Simulation summary

Formula & Symmetry & Functional & Result \\
\hline
AlY$_{5}$ & P4/mmm & r2SCAN meta-GGA & electrons outside the atoms per formula unit 0.38 \\
Rb2LiCaCl5 & Cmc21 & r²SCAN+rVV10 & quadrupole coupling size (Ca) 1.75 MHz; highest NQR line (Ca) 0.344 MHz \\